1. Co2AlSi2 [P-3m1], Zr substituting for Al, 1 in 9: HSE (remark: doubtful: it includes the strain energy of another functional's geometry) substitution energy 1.0 eV
2. tetragonal Sn3Te [P4/mmm], (110) facet, 6.1 Å thick film: GGA-PBEsol work function 4.5 eV
3. tetragonal PtCu4 [I4/mmm]: optB88-vdW density of states within about 0.2 eV of the Fermi level 0.321 states/eV per atom
4. orthorhombic Co2Pd2Ni3 [Imm2], (010) facet, 8.8 Å thick film: LDA theoretical band gap 0.0 eV
5. tetragonal Rh4CuZnGa2 [P4/mmm], neutral zinc-on-rhodium antisite defect (Zn(Rh)), 32-atom simulation cell, with respect to the elemental phases: r²SCAN defect formation energy 0.4 eV
6. Sc2SnS4 [P4/mmm], N substituting for S (next to 4 Sc and 2 Sn), 25% N: r²SCAN+rVV10 density of states within about 0.4 eV of the Fermi level 0.112 states/eV per atom
7. orthorhombic Li2FeSiO4 [Pmn2_1], copper at the iron position (Cu(Fe)), 1 in every 4 substituted: r²SCAN+rVV10 net spin moment of the cell 13 μB, largest spin moment on one atom 3.604 μB
8. orthorhombic Ga7BAs4Sb4 [Amm2], indium at the gallium position (In(Ga)) (site 3 of 5), 1 in every 14 substituted: HSE theoretical widest gap near the Fermi level 0.681 eV, theoretical gap between filled and empty levels 0.681 eV
9. trigonal Ga3Se2S [P3m1], bismuth at the sulfur position (Bi(S)) (site 2 of 2), 1 in every 6 substituted: PBEsol+D3(BJ) (remark: doubtful: it includes the strain energy of another functional's geometry) substitution energy 2.5 eV
10. tetragonal BaAg2GaSn [P4/nmm]: CHGNet 0.3.0 (machine-learned potential) volume 26 Å³/atom
11. monoclinic Hf5Sn3B4N4 [Cm]: r²SCAN density of states within about 0.4 eV of the Fermi level 0.235 states/eV per atom
12. trigonal MgCd4Zn3O8 [P3m1], neutral zinc vacancy (V(Zn)) (site 2 of 3), 48-atom simulation cell, with respect to the elemental phases: r²SCAN defect formation energy 5.6 eV
13. trigonal Ba5V5O14 [P-3m1], molybdenum at the vanadium position (Mo(V)) (site 2 of 3), 1 in every 5 substituted: r²SCAN lattice constant a 5.816 Å, lattice constant c 11.97 Å, mean distance from the doped site to its 6 nearest neighbours 2.076 Å, change in volume per atom 1.022 %
14. cubic Sc6Sn2O [Fm-3m]: LDA density of states within about 0.2 eV of the Fermi level 1.269 states/eV per atom
15. CoTi2Se4 [C2/m]: HSE density of states within about 0.2 eV of the Fermi level 0.232 states/eV per atom, spin polarisation near the Fermi level -54.83 %, largest spin moment on one atom 1.971 μB
16. hexagonal Ba3Ca3As2P4 [P-62m], antimony at the arsenic position (Sb(As)), 1 in every 6 substituted: GGA-PBEsol substitution energy 0.3 eV
17. triclinic HPb2PF10 [P-1], antimony at the lead position (Sb(Pb)), 1 in every 4 substituted: r²SCAN net spin moment of the cell 1 μB
18. monoclinic Mg2Sn2GeO8 [C2/m], neutral oxygen vacancy (V(O)) (next to 3 Mg and 1 Sn), 26-atom simulation cell, with respect to the elemental phases: GGA-PBEsol defect formation energy 3.9 eV
19. TaIr [Pmma], Pb substituting for Ir (site 2 of 2), 1 in 12: r²SCAN+SOC (remark: doubtful: it includes the strain energy of another functional's geometry) substitution energy 3.1 eV
20. tetragonal Hf4TiN5 [I4/m]: GGA-PBEsol energy of formation -1.9 eV/atom
21. CuCd2GaS4 [Cm], neutral Cu-on-Ga antisite, 32-atom cell: GGA-PBEsol (remark: doubtful) theoretical widest gap near the Fermi level 0.235 eV
22. trigonal In4Ga2As3Sb3 [P3m1], neutral antimony vacancy (V(Sb)) (site 2 of 3), supercell size: 36 atoms: HSE (remark: doubtful: the moment doesn't fit the electron count, so bands are partly filled on this k-mesh) theoretical gap between filled and empty levels 0.000 eV, net spin moment of the cell 2.5 μB, largest spin moment on one atom 0.154 μB
23. ZrS2IBr [P-1], sheet, 1 layer: LDA theoretical band gap 1.4 eV
24. CoNi3 [C2/m]: LDA net moment 0.8 μB/atom; vs measured: CoNi3 (Fm-3m): saturation moment per atom = 0.9 μB (extrapolated to 0 K and infinite field, magnetic induction)